* amorphous Ga-Zn oxide (Ga:Zn = 1:5), Zn atom (neighbours O at 1.88, 1.88 and 1.99 Å; nearest metal Zn at 2.76 Å; 2.18 Å from the defect) at an O vacancy (charge +1; the missing O was bonded to 1 Ga and 3 Zn; nearest metals Ga at 1.7 Å, Zn at 1.9 Å, Zn at 2.2 Å, Zn at 2.7 Å and Zn at 3.3 Å): r2SCAN meta-GGA (remark: not checked against measurements; a learned potential made the glass; the structure isn't a minimum in HSE06; the isotropic part lacks core polarization; this form is never the stable one in HSE06) ⁶⁷Zn Fermi contact coupling constant 11.8 MHz, ⁶⁷Zn HFC tensor principal value of least magnitude 7.7 MHz, zinc-67 principal hyperfine parameter A of intermediate magnitude 11.4 MHz, ⁶⁷Zn HFC tensor principal value of greatest magnitude 16.3 MHz
* amorphous Ga-Zn mixed oxide with a molar Ga-to-Zn ratio of 1:2, Zn atom (neighbours O at 1.93, 1.97, 2.07 and 2.07 Å; nearest metal Ga at 2.87 Å; 1.84 Å from the defect) at an O vacancy (charge +1; the missing O was bonded to 2 Ga and 1 Zn; nearest metals Zn at 1.8 Å, Ga at 1.9 Å, Ga at 2.3 Å, Zn at 2.8 Å and Ga at 3.4 Å): HSE06 on r2SCAN geometries (remark: not checked against measurements; a learned potential made the glass; it may ionize in a larger cell; the isotropic part lacks core polarization; this form is never the stable one in HSE06) ⁶⁷Zn Fermi contact coupling constant 39.5 MHz, ⁶⁷Zn HFC tensor principal value of least magnitude 36.3 MHz, zinc-67 principal hyperfine parameter A of intermediate magnitude 38.7 MHz, ⁶⁷Zn HFC tensor principal value of greatest magnitude 43.4 MHz
* amorphous In-Ga-Zn-O (In:Ga:Zn = 1:2:1), Zn atom (neighbours O at 1.94, 1.97, 2.00, 2.17 and 2.35 Å; nearest metal Zn at 2.89 Å; 2.35 Å from the defect) at interstitial H (charge 0; as unbonded H; nearest metals Zn at 2.3 Å, Ga at 2.5 Å, Zn at 2.7 Å, Ga at 2.7 Å and In at 2.7 Å): r2SCAN meta-GGA (remark: a learned potential made the glass; the isotropic part lacks core polarization; this form is never the stable one in HSE06) ⁶⁷Zn Fermi contact coupling constant -19.7 MHz, ⁶⁷Zn HFC tensor principal value of least magnitude -19.0 MHz, zinc-67 principal hyperfine parameter A of intermediate magnitude -19.5 MHz, ⁶⁷Zn HFC tensor principal value of greatest magnitude -20.7 MHz
* melt-quenched amorphous InGaZnO₄ (quench rate 3 K/ps), Zn atom (neighbours O at 1.93, 1.93, 2.04 and 2.05 Å; H at 1.74 Å; nearest metal In at 2.90 Å; 1.74 Å from the defect) at interstitial H (charge 0; as H on metal; nearest metals Zn at 1.7 Å, In at 2.4 Å, Ga at 2.5 Å, Ga at 2.6 Å and In at 3.0 Å): r2SCAN meta-GGA (remark: a learned potential made the glass; the isotropic part lacks core polarization; this form is never the stable one in HSE06) ⁶⁷Zn Fermi contact coupling constant -66.5 MHz, ⁶⁷Zn HFC tensor principal value of least magnitude -47.2 MHz, zinc-67 principal hyperfine parameter A of intermediate magnitude -70.2 MHz, ⁶⁷Zn HFC tensor principal value of greatest magnitude -82.0 MHz
* amorphous In-Zn mixed oxide with a molar In-to-Zn ratio of 1:3, Zn atom (neighbours O at 1.90, 1.91 and 1.99 Å; H at 1.70 Å; nearest metal Zn at 2.78 Å; 1.7 Å from the defect) at an O vacancy holding two H (charge +1; as two H on metals; the missing O was bonded to 2 In and 2 Zn; nearest metals Zn at 1.8 Å, Zn at 2.4 Å, In at 2.5 Å, In at 2.6 Å and Zn at 2.7 Å): LAK on r2SCAN geometries (remark: a learned potential made the glass; the structure isn't a minimum in HSE06; the isotropic part lacks core polarization; this form is never the stable one in HSE06) ⁶⁷Zn Fermi contact coupling constant -57.7 MHz, ⁶⁷Zn HFC tensor principal value of least magnitude -47.4 MHz, zinc-67 principal hyperfine parameter A of intermediate magnitude -50.7 MHz, ⁶⁷Zn HFC tensor principal value of greatest magnitude -75.0 MHz
* amorphous In-Ga-Zn-O (In:Ga:Zn = 1:1:2), Zn atom (neighbours O at 1.87, 1.99, 2.02 and 2.03 Å; nearest metal Zn at 2.95 Å; 4.84 Å from the defect) at an O vacancy holding one H (charge 0; as H on metal; the missing O was bonded to 2 Ga and 1 Zn; nearest metals In at 1.9 Å, Zn at 2.2 Å, Ga at 2.7 Å, In at 3.0 Å and Ga at 3.1 Å): LAK on r2SCAN geometries (remark: not checked against measurements; a learned potential made the glass; it may ionize in a larger cell; the isotropic part lacks core polarization; this form is never the stable one in HSE06) ⁶⁷Zn Fermi contact coupling constant 15.6 MHz, ⁶⁷Zn HFC tensor principal value of least magnitude 14.3 MHz, zinc-67 principal hyperfine parameter A of intermediate magnitude 14.8 MHz, ⁶⁷Zn HFC tensor principal value of greatest magnitude 17.6 MHz
* amorphous In-Ga-Zn-O (In:Ga:Zn = 1:3:6), Zn atom (neighbours O at 1.95, 1.96, 2.14 and 2.18 Å; nearest metal Zn at 2.91 Å; 1.96 Å from the defect) at an O vacancy (charge +1; the missing O was bonded to 4 Zn; nearest metals Zn at 1.9 Å, Zn at 2.0 Å, Zn at 2.3 Å, Zn at 2.5 Å and Zn at 2.6 Å): LAK on r2SCAN geometries (remark: not checked against measurements; a learned potential made the glass; it may ionize in a larger cell; the isotropic part lacks core polarization; this form is never the stable one in HSE06) ⁶⁷Zn Fermi contact coupling constant 120 MHz, ⁶⁷Zn HFC tensor principal value of least magnitude 113 MHz, zinc-67 principal hyperfine parameter A of intermediate magnitude 115 MHz, ⁶⁷Zn HFC tensor principal value of greatest magnitude 131 MHz
* amorphous In-Zn oxide (In:Zn = 1:2), Zn atom (neighbours O at 1.92, 1.93 and 1.98 Å; nearest metal Zn at 2.72 Å; 2.02 Å from the defect) at an O vacancy (charge +1; the missing O was bonded to 4 Zn; nearest metals Zn at 1.9 Å, Zn at 1.9 Å, Zn at 2.0 Å, Zn at 2.4 Å and Zn at 3.4 Å): HSE06 on r2SCAN geometries (remark: not checked against measurements; a learned potential made the glass; it may ionize in a larger cell; the isotropic part lacks core polarization; this form is never the stable one in HSE06) ⁶⁷Zn Fermi contact coupling constant 132 MHz, ⁶⁷Zn HFC tensor principal value of least magnitude 124 MHz, zinc-67 principal hyperfine parameter A of intermediate magnitude 126 MHz, ⁶⁷Zn HFC tensor principal value of greatest magnitude 146 MHz
* amorphous In-Ga-Zn-O (In:Ga:Zn = 1:1:4), Zn atom (neighbours O at 1.97, 2.01, 2.03 and 2.12 Å; nearest metal Zn at 2.90 Å; 2.29 Å from the defect) at an O vacancy (charge +1; the missing O was bonded to 2 In and 2 Zn; nearest metals In at 1.7 Å, Zn at 2.0 Å, Zn at 2.3 Å, Ga at 3.0 Å and In at 3.1 Å): HSE06 on r2SCAN geometries (remark: not checked against measurements; a learned potential made the glass; the isotropic part lacks core polarization; this form is never the stable one in HSE06) ⁶⁷Zn Fermi contact coupling constant 42.0 MHz, ⁶⁷Zn HFC tensor principal value of least magnitude 38.8 MHz, zinc-67 principal hyperfine parameter A of intermediate magnitude 40.7 MHz, ⁶⁷Zn HFC tensor principal value of greatest magnitude 46.6 MHz
* amorphous Ga-Zn oxide (Ga:Zn = 5:1), Zn atom (neighbours O at 1.93, 1.97, 2.01, 2.18 and 2.37 Å; nearest metal Ga at 2.95 Å; 4.99 Å from the defect) at an O vacancy holding one H (charge 0; as H on metal; the missing O was bonded to 2 Ga and 1 Zn; nearest metals Ga at 1.9 Å, Ga at 2.0 Å, Zn at 2.3 Å, Ga at 3.2 Å and Ga at 3.3 Å): HSE06 on r2SCAN geometries (remark: not checked against measurements; a learned potential made the glass; it may ionize in a larger cell; the isotropic part lacks core polarization; this form is never the stable one in HSE06) ⁶⁷Zn Fermi contact coupling constant 21.1 MHz, ⁶⁷Zn HFC tensor principal value of least magnitude 20.4 MHz, zinc-67 principal hyperfine parameter A of intermediate magnitude 20.5 MHz, ⁶⁷Zn HFC tensor principal value of greatest magnitude 22.4 MHz
* amorphous In-Ga-Zn-O (In:Ga:Zn = 1:3:2), Zn atom (neighbours O at 1.88, 1.95, 1.96 and 2.27 Å; nearest metal Ga at 2.94 Å; 4.4 Å from the defect) at an O vacancy (charge +1; the missing O was bonded to 3 Ga; nearest metals Ga at 1.7 Å, Ga at 1.9 Å, Ga at 2.2 Å, Ga at 3.4 Å and Ga at 3.5 Å): HSE06 on r2SCAN geometries (remark: not checked against measurements; a learned potential made the glass; the isotropic part lacks core polarization; this form is never the stable one in HSE06) ⁶⁷Zn Fermi contact coupling constant 5.7 MHz, ⁶⁷Zn HFC tensor principal value of least magnitude 5.0 MHz, zinc-67 principal hyperfine parameter A of intermediate magnitude 5.5 MHz, ⁶⁷Zn HFC tensor principal value of greatest magnitude 6.5 MHz
* amorphous In-Ga-Zn oxide (In:Ga:Zn = 2:1:3), Zn atom (neighbours O at 2.01, 2.01, 2.05 and 2.07 Å; H at 1.69 Å; nearest metal Ga at 2.86 Å; 1.69 Å from the defect) at interstitial H (charge 0; as H on metal; nearest metals Zn at 1.7 Å, Zn at 1.7 Å, Zn at 2.6 Å, Zn at 2.8 Å and Zn at 3.1 Å): r2SCAN meta-GGA (remark: a learned potential made the glass; the isotropic part lacks core polarization; this form is never the stable one in HSE06) ⁶⁷Zn Fermi contact coupling constant -31.6 MHz, ⁶⁷Zn HFC tensor principal value of least magnitude -15.6 MHz, zinc-67 principal hyperfine parameter A of intermediate magnitude -33.2 MHz, ⁶⁷Zn HFC tensor principal value of greatest magnitude -46.0 MHz